Computed values

ordered SnSe1.75S0.25 in Cm, No. 8; DFT (r2SCAN) (remark: doubtful); conduction-band effective mass 0.31 mₑ
Mg2S3Se2Sn3 in R-3m, No. 166; DFT (r2SCAN) (remark: doubtful: the gap is so narrow that the bands may be inverted); conduction-band effective mass 0.32 mₑ
HgZnSn2P4 in I-4; hybrid DFT (HSE06); conduction-band effective mass 0.07 mₑ
AgAuAl2Se4 in I-4; DFT (r2SCAN); conduction-band effective mass 0.13 mₑ
Li2PtO3 (lithium platinate) in C2/m, No. 12; r²SCAN+D3(BJ); conduction-band effective mass 1.28 mₑ
CsAcSeTe in R3m; r²SCAN+D3(BJ); conduction-band effective mass 0.52 mₑ
ordered Sc0.8In0.2N in I4/m, No. 87; DFT (r2SCAN); conduction-band effective mass 0.53 mₑ
Cs2TeBr4I2 in C2/m; DFT (PBEsol) (remark: doubtful: it relaxed to a cell whose proportions differ from the given one's by over 8%); conduction-band effective mass 0.32 mₑ